DFT results

AgVF₆ (space group C2/m) by DFT (PBEsol) (remark: doubtful) → CBM effective mass 2.97 m_0
SrHN (space group I4mm), (110) surface, 7.9 Å film by r2SCAN meta-GGA (remark: doubtful: the cell's symmetry or starting geometry may have kept it from a lower structure) → ionisation energy 2.17 eV
NbAu₂ (001) (space group Cmcm), 9.6 Å film by SOGGA (remark: doubtful: the cells may differ in a second way, such as a distortion that only some of them made, so their differences needn't come from the stated change) → WF 4.89 eV
NpNi2Ge2 (space group I4/mmm), (100) surface, 6.0 Å film by SOGGA (remark: not the ground state) → density of states N(E) averaged over approximately E_F ± 0.2 eV 1.978 states/eV per atom, spin polarisation in the vicinity of the Fermi level 67.33 %, largest single-site spin moment (m_max) 3.977 μB
CaYSe₂ (space group P4/mmm) by HSE06 hybrid DFT → B_0 68 GPa
MnRh6CdIn4 (space group Cmmm) by PET-OMat-S (machine-learned potential) → B_0 146 GPa
Zr₃Au₃Cu₂ (space group P6̄2m) by HSE06 hybrid DFT → density of states N(E) averaged over approximately E_F ± 0.2 eV 0.763 states/eV per atom
Mg₅Sc₄ (100) (space group I4/mmm), 9.4 Å film by HSE06 hybrid DFT → theoretical energy gap 0.00 eV
Cu₂Al (001) (space group Cmcm), 4.2 Å film by r2SCAN meta-GGA → surface formation energy 1.32 J/m^2
BaZrAs2O8 (space group P-3), Sn substituting for As, 1 in 6 by HLE17 → net μ_spin per cell 0.997 μB, largest single-site spin moment (m_max) 0.735 μB
CoAlCl₆, Co-site Zn (Zn_Co) in a sheet, 1 in 4 by r2SCAN meta-GGA → distance between the outermost atomic planes 2.762 angstrom, ⟨d_NN⟩ (dopant site, 6-fold coordination) 2.446 angstrom
CaPd₂PAs (100) (space group I4mm), 8.4 Å film by r2SCAN meta-GGA → WF 4.07 eV
Ba₂Pd₆SiP (space group R3̄m), neutral Si on the Pd site (Si_Pd), 30-atom cell by HSE06 hybrid DFT → density of states N(E) averaged over approximately E_F ± 0.4 eV 0.289 states/eV per atom
Ba₂ScPd₄Sb₃ (space group C222), Ba-site La (La_Ba), 1 in 6 by r2SCAN meta-GGA → substitution energy -0.55 eV
BiI (bismuth(I) iodide) (space group P1̄), neutral vacancy on the I sublattice (V_I) (site 3 of 4), 32-atom cell, Bi-rich by DFT-LDA (remark: doubtful: it includes the strain energy of another functional's geometry) → defect formation enthalpy ΔH_f 1.47 eV
Ti2RuAl3 (space group P63/mmc), neutral Ti vacancy, 36-atom cell by r2SCAN meta-GGA → density of states N(E) averaged over approximately E_F ± 0.4 eV 0.759 states/eV per atom
Ta2Nb2CrN5 (space group I4mm), (110) surface, 8.6 Å film by DFT (PBEsol) (remark: not the ground state) → theoretical energy gap 0.00 eV
NaLaCoWO₆ (space group P2₁/m), neutral vacancy on the Co sublattice (V_Co), 40-atom cell, from the pure elements by DFT (PBEsol) (remark: doubtful) → defect formation enthalpy ΔH_f 0.92 eV
La₄AuBr₅ (010) (space group C2/m), 8.1 Å film by r2SCAN+SOC → density of states N(E) averaged over approximately E_F ± 0.2 eV 0.629 states/eV per atom
Ba₂SrIn (space group P4mm) by r2SCAN meta-GGA → unit-cell parameter a 4.213 angstrom, unit-cell parameter c 11.21 angstrom
AlGa4N3As2 (space group P1) by DFT-LDA → CBM effective mass 0.09 m_0
InSb₃Se₆ (010) (space group P2₁/m), 8.2 Å film by optB86b-vdW → ionisation energy 5.25 eV
Sc₄BiTe₂Se (space group P2/m), Se-site I (I_Se), 1 in 4 by HSE06 hybrid DFT → density of states N(E) averaged over approximately E_F ± 0.4 eV 0.373 states/eV per atom
MgSc₄Zr (space group P4/mmm), Sc-site Nb (Nb_Sc) (next to 8 Sc and 4 Zr), 1 in 16 by r2SCAN meta-GGA → density of states N(E) averaged over approximately E_F ± 0.4 eV 1.302 states/eV per atom